{"compound": "UNi2Si2", "space_group": "#139", "method": "DFT-r2SCAN", "D_calc [g/cm³]": 9.15, "ΔE vs. competing phases [meV per atom]": -95, "cohesive energy Ec [eV per atom]": 5.52, "density of states at the Fermi level [per eV per atom]": 0.56}
{"compound": "Li2MgGeO4", "space_group": "#14", "method": "DFT-r2SCAN", "D_calc [g/cm³]": 3.27, "ΔE vs. competing phases [meV per atom]": 6, "cohesive energy Ec [eV per atom]": 4.86}
{"compound": "Tl2PtI6", "space_group": "P21/c", "method": "r²SCAN+rVV10", "D_calc [g/cm³]": 7.00, "ΔE vs. competing phases [meV per atom]": -40, "cohesive energy Ec [eV per atom]": 2.63}
{"compound": "Pt5Ga", "space_group": "#189", "method": "DFT-r2SCAN", "D_calc [g/cm³]": 19.09, "cohesive energy Ec [eV per atom]": 5.42, "density of states at the Fermi level [per eV per atom]": 0.872}
{"compound": "YCuOS", "space_group": "#166", "method": "DFT-r2SCAN", "D_calc [g/cm³]": 5.41, "ΔE vs. competing phases [meV per atom]": 21, "cohesive energy Ec [eV per atom]": 5.71}
{"compound": "LaCuBC", "space_group": "#129", "method": "DFT-r2SCAN", "D_calc [g/cm³]": 6.50, "cohesive energy Ec [eV per atom]": 5.67, "density of states at the Fermi level [per eV per atom]": 0.307}
{"compound": "Co2VGa", "space_group": "#225", "method": "DFT-r2SCAN", "D_calc [g/cm³]": 8.47, "ΔE vs. competing phases [meV per atom]": -101, "cohesive energy Ec [eV per atom]": 4.56, "density of states at the Fermi level [per eV per atom]": 0.28}
{"compound": "BaAgBi", "space_group": "Pmmn", "method": "r²SCAN+rVV10", "D_calc [g/cm³]": 7.61, "cohesive energy Ec [eV per atom]": 3.34, "density of states at the Fermi level [per eV per atom]": 0.18}
{"compound": "Ba2ThO4", "space_group": "#55", "method": "DFT-r2SCAN", "D_calc [g/cm³]": 7.01, "ΔE vs. competing phases [meV per atom]": -20, "cohesive energy Ec [eV per atom]": 6.45}
{"compound": "Ac2SbI2", "space_group": "P-3m1", "method": "rev-vdW-DF2", "D_calc [g/cm³]": 6.49, "ΔE vs. competing phases [meV per atom]": -11, "density of states at the Fermi level [per eV per atom]": 0.36}
{"compound": "Ba2InSbTe5", "space_group": "#36", "method": "r²SCAN+rVV10", "D_calc [g/cm³]": 5.82, "ΔE vs. competing phases [meV per atom]": -12, "cohesive energy Ec [eV per atom]": 3.60, "observed": "Ba2InSbTe5 (orthorhombic): density = 6 g/cm³ (153 K, calculated from X-ray cell)"}
{"compound": "ThCr2Si2-type TlCo2S2", "method": "DFT-r2SCAN", "D_calc [g/cm³]": 6.81, "ΔE vs. competing phases [meV per atom]": 54, "cohesive energy Ec [eV per atom]": 3.87, "density of states at the Fermi level [per eV per atom]": 0.39}
{"compound": "AcThNi4", "space_group": "#129", "method": "DFT-r2SCAN", "D_calc [g/cm³]": 10.14, "ΔE vs. competing phases [meV per atom]": 54, "cohesive energy Ec [eV per atom]": 4.96, "density of states at the Fermi level [per eV per atom]": 0.42}
{"compound": "YCuTe2", "space_group": "P3m1", "method": "DFT-r2SCAN", "D_calc [g/cm³]": 6.00, "ΔE vs. competing phases [meV per atom]": 29, "cohesive energy Ec [eV per atom]": 4.20}
{"compound": "LiMgH3", "space_group": "#161", "method": "DFT-r2SCAN", "D_calc [g/cm³]": 1.22, "ΔE vs. competing phases [meV per atom]": 9, "cohesive energy Ec [eV per atom]": 2.40}
{"compound": "Na3Mg2SbO6", "space_group": "#12", "method": "DFT-r2SCAN", "D_calc [g/cm³]": 4.23, "ΔE vs. competing phases [meV per atom]": -39, "cohesive energy Ec [eV per atom]": 4.44}
{"compound": "beta-ZrNiH", "space_group": "#63", "method": "DFT-r2SCAN", "D_calc [g/cm³]": 7.30, "ΔE vs. competing phases [meV per atom]": 82, "cohesive energy Ec [eV per atom]": 4.68, "density of states at the Fermi level [per eV per atom]": 0.47}
{"compound": "Sn2TeO7", "space_group": "C2221", "method": "DFT-r2SCAN", "D_calc [g/cm³]": 6.78, "ΔE vs. competing phases [meV per atom]": 44, "cohesive energy Ec [eV per atom]": 4.32}
{"compound": "WNiP", "space_group": "#62", "method": "DFT-r2SCAN", "D_calc [g/cm³]": 12.42, "ΔE vs. competing phases [meV per atom]": 90, "cohesive energy Ec [eV per atom]": 5.65, "density of states at the Fermi level [per eV per atom]": 0.81}
{"compound": "Sr3SbBO3", "space_group": "P63/mmc", "method": "r²SCAN+rVV10", "D_calc [g/cm³]": 4.41, "ΔE vs. competing phases [meV per atom]": -52, "cohesive energy Ec [eV per atom]": 5.55}
{"compound": "TlAl3P2S2", "space_group": "#38", "method": "rev-vdW-DF2", "D_calc [g/cm³]": 3.75, "ΔE vs. competing phases [meV per atom]": 57}
{"compound": "Zr(HPO3)2", "space_group": "#147", "method": "r²SCAN+rVV10", "D_calc [g/cm³]": 3.08, "ΔE vs. competing phases [meV per atom]": -19, "cohesive energy Ec [eV per atom]": 5.50}
{"compound": "AcCuSe2", "space_group": "#62", "method": "DFT-r2SCAN", "D_calc [g/cm³]": 7.31, "ΔE vs. competing phases [meV per atom]": 4, "cohesive energy Ec [eV per atom]": 4.68}
{"compound": "CuScTe2", "space_group": "#122", "method": "r²SCAN+rVV10", "D_calc [g/cm³]": 5.04, "ΔE vs. competing phases [meV per atom]": 210, "cohesive energy Ec [eV per atom]": 4.05}
{"compound": "MgHg2", "space_group": "#139", "method": "DFT-PBE", "D_calc [g/cm³]": 10.34, "ΔE vs. competing phases [meV per atom]": 14, "cohesive energy Ec [eV per atom]": 0.75, "density of states at the Fermi level [per eV per atom]": 0.28}
{"compound": "PbInCl7", "space_group": "C2/m", "method": "r²SCAN+rVV10", "D_calc [g/cm³]": 3.83, "ΔE vs. competing phases [meV per atom]": 65, "cohesive energy Ec [eV per atom]": 2.78}
{"compound": "RhIrAs", "space_group": "#216", "method": "r²SCANh", "D_calc [g/cm³]": 13.37}
{"compound": "chalcopyrite CuGaS2", "space_group": "I-42d", "method": "DFT-r2SCAN", "D_calc [g/cm³]": 4.41, "ΔE vs. competing phases [meV per atom]": -68, "cohesive energy Ec [eV per atom]": 3.87, "observed": "density = 4.35 g/cm³ (gallite, calculated from X-ray cell)"}
{"compound": "LiLaSn", "space_group": "F-43m", "method": "DFT-PBE", "D_calc [g/cm³]": 5.43, "ΔE vs. competing phases [meV per atom]": 146, "cohesive energy Ec [eV per atom]": 3.54, "density of states at the Fermi level [per eV per atom]": 0.14}
{"compound": "Mo2S3", "space_group": "P21/m", "method": "DFT-r2SCAN", "D_calc [g/cm³]": 5.73, "ΔE vs. competing phases [meV per atom]": 63, "cohesive energy Ec [eV per atom]": 4.84, "density of states at the Fermi level [per eV per atom]": 0.33, "observed": "density = 5.91 g/cm³ (288 K)"}
{"compound": "Co2Ni3IrP3", "space_group": "#38", "method": "DFT (LDA)", "D_calc [g/cm³]": 9.81, "density of states at the Fermi level [per eV per atom]": 0.24}
{"compound": "BaLa4Cu5O13", "space_group": "#83", "method": "DFT-r2SCAN", "D_calc [g/cm³]": 7.07, "ΔE vs. competing phases [meV per atom]": -26, "cohesive energy Ec [eV per atom]": 5.51, "density of states at the Fermi level [per eV per atom]": 0.14}